Calculated properties

formula; symmetry; case; functional; remark; result
Al3 Nb2 Rh1; P6_3/mmc, hexagonal; neutral Rh_Al center, 36-atom cell; r²SCAN+SOC; -; density of electronic states g(E) within roughly 0.4 eV on either side of the Fermi level 0.619 states/eV per atom
Mg1 Ni1 Rh1 Zr1; F-43m, cubic; -; SCAN; -; density of electronic states g(E) within roughly 0.4 eV on either side of the Fermi level 0.624 states/eV per atom
O1 Sc4; Pm-3m, cubic; Hf_Sc center (12-fold site), 1 in 32; MS-B86bl; -; density of electronic states g(E) within roughly 0.4 eV on either side of the Fermi level 1.365 states/eV per atom
Ca3 N1 Te1; R-3m, rhombohedral; Br_Te center, 1 in 7; rMS-RPBEl; -; density of electronic states g(E) within roughly 0.4 eV on either side of the Fermi level 0.370 states/eV per atom
As3 Cd4 K1; R-3m, rhombohedral; neutral V_K center, 32-atom cell; r2SCAN meta-GGA; -; density of electronic states g(E) within roughly 0.4 eV on either side of the Fermi level 0.224 states/eV per atom
Sr2Pt4Al3Si; C222; -; r2SCAN meta-GGA; -; density of electronic states g(E) within roughly 0.4 eV on either side of the Fermi level 0.477 states/eV per atom
Ba3SrPt2O9; P-3m1; -; r2SCAN meta-GGA; -; density of electronic states g(E) within roughly 0.4 eV on either side of the Fermi level 0.639 states/eV per atom
Au1 Pd4 Pt3; C2/m, monoclinic; neutral Au_Pd center (next to 3 Au, 4 Pd and 5 Pt), 32-atom cell; HISS; -; density of electronic states g(E) within roughly 0.4 eV on either side of the Fermi level 0.913 states/eV per atom
SrIr5Zn7; C2; -; r2SCAN meta-GGA; -; density of electronic states g(E) within roughly 0.4 eV on either side of the Fermi level 0.527 states/eV per atom
Ag1 Pt5 Si1; P4/mmm, tetragonal; neutral V_Si center, 28-atom cell; DFT-LDA; -; density of electronic states g(E) within roughly 0.4 eV on either side of the Fermi level 0.798 states/eV per atom
Ir1 Pb4; P4/nbm, tetragonal; -; DFT (PBEsol); -; density of electronic states g(E) within roughly 0.4 eV on either side of the Fermi level 0.474 states/eV per atom
Co4 Ge2 Si2 Zr3; Immm, orthorhombic; -; r²SCAN+rVV10; -; density of electronic states g(E) within roughly 0.4 eV on either side of the Fermi level 0.628 states/eV per atom
Pd1 Pt5 Zn2; Pbam, orthorhombic; -; r²SCAN+SOC; -; density of electronic states g(E) within roughly 0.4 eV on either side of the Fermi level 0.765 states/eV per atom
Ga1 Ru5 Zr4; P4/mmm, tetragonal; neutral V_Ga center, 40-atom cell; r2SCAN meta-GGA; -; density of electronic states g(E) within roughly 0.4 eV on either side of the Fermi level 0.354 states/eV per atom
Ge3 Mo1 Pt2; Pmc2_1, orthorhombic; -; DFT (PBEsol); -; "density of electronic states g(E) within roughly 0.4 eV on either side of the Fermi level 0.260 states/eV per atom; G_VRH 85.34 GPa; Hill-averaged Young's modulus 222.2 GPa; polycrystalline Poisson's ratio ν (Hill average) 0.302; aggregate compressional wave velocity VP 4.919 km s⁻¹; transverse sound velocity vt of the polycrystalline aggregate 2.622 km s⁻¹"
Pt1 Rh2 Zr5; Fmmm, orthorhombic; neutral V_Rh center, 32-atom cell; HSE06 hybrid DFT; -; density of electronic states g(E) within roughly 0.4 eV on either side of the Fermi level 0.793 states/eV per atom
211 MAX phase Nb2AlC; -; Ge_Nb center, 1 in 16; DFT (PBEsol); -; density of electronic states g(E) within roughly 0.4 eV on either side of the Fermi level 0.398 states/eV per atom
La2 Pd3 Sn4 Ti1; C222, orthorhombic; In_Sn center (site 2 of 3), 1 in 12; DFT (PBEsol); -; density of electronic states g(E) within roughly 0.4 eV on either side of the Fermi level 0.582 states/eV per atom
Co1 Cr3 Nb2; R-3m, rhombohedral; -; r²SCAN+rVV10; -; density of electronic states g(E) within roughly 0.4 eV on either side of the Fermi level 1.296 states/eV per atom
EuAg5; P6/mmm; Hf substituting for Eu, 1 in 6; DFT (PBEsol); -; "density of electronic states g(E) within roughly 0.4 eV on either side of the Fermi level 1.327 states/eV per atom; spin polarization near the Fermi level 66.64 %; total spin magnetic moment of the cell 36.24 μB; maximum spin magnetic moment on a single atom 6.873 μB"
PtIn2; Fm-3m; Pb substituting for In, 1 in 16; DFT (PBEsol); -; density of electronic states g(E) within roughly 0.4 eV on either side of the Fermi level 0.426 states/eV per atom
C4 Hf5 N2 Zr1; P3m1, trigonal; Cl_C center (site 1 of 4), 1 in 16; vdW-DF2; -; density of electronic states g(E) within roughly 0.4 eV on either side of the Fermi level 0.201 states/eV per atom
Co1 In1 Ni2 Sb1; P-6m2, hexagonal; Sn_In center, 1 in 6; r2SCAN meta-GGA; doubtful: the cells may be in different spin or electronic states, so their differences needn't come from the stated change; density of electronic states g(E) within roughly 0.4 eV on either side of the Fermi level 0.706 states/eV per atom
As1 Hf1 Sb1 Zr1; P-3m1, trigonal; neutral Hf_Sb center, 32-atom cell; r²SCAN+SOC; -; density of electronic states g(E) within roughly 0.4 eV on either side of the Fermi level 0.478 states/eV per atom